{"compound": "amorphous HfO2 with 6.7 OH per nm²", "system": "reaction HfCl4 → HfCl3* + Cl* at a full inhibitor layer of dichlorodimethylsilane (bound by SiMe2Cl2 + H* → SiC2H6Cl* + HCl; 3.3 per nm²), 1.19 nm² cell", "method": "rev-vdW-DF2//r2SCAN+rVV10", "remark": "not checked against measurements; one patch of a glass that a learned potential made", "reaction energy (from the separated reactants to the adsorbed products) [eV]": 1.16}